Computed values

DFT-HSE06 gives Ti3Ir (space group Fm-3m) a DOS within ~0.4 eV of E_F of 1.183 states/eV per atom.
DFT (LDA) predicts that a neutral In interstitial in In3Se2S2 (space group R3m) (28-atom cell) has a DOS within ~0.4 eV of E_F of 0.200 states/eV per atom.
DFT-r2SCAN predicts that Ca at the Fe position in L12 Ni₃Fe (space group Pm-3m) (1-in-8 replacement) has a DOS within ~0.4 eV of E_F of 0.562 states/eV per atom, a spin polarization ratio near the Fermi energy of -53.07 %, a net spin magnetisation per cell of 37.45 μ_B and a highest spin magnetic moment among all atomic sites of 3.177 μ_B.
HISS predicts that tetragonal Pd₂AgCu₅ (space group I4/mmm) has a DOS within ~0.4 eV of E_F of 0.211 states/eV per atom.
DFT-PBEsol gives Cd at the Zn position (12-fold site) in tetragonal BaZn₆Si₂ (space group P4/mmm) (1-in-24 replacement) a DOS within ~0.4 eV of E_F of 0.267 states/eV per atom.
DFT-r2SCAN gives trigonal W₂AgCuAl₈ (space group P312) a DOS within ~0.4 eV of E_F of 0.476 states/eV per atom.
v2-sregTM predicts that TiWNi2Si2 (space group P21/m) has a DOS within ~0.4 eV of E_F of 0.615 states/eV per atom.
r2SCAN+D3(BJ) gives cubic NaBi₂ (space group Fd-3m) (remark: doubtful) a DOS within ~0.4 eV of E_F of 0.523 states/eV per atom.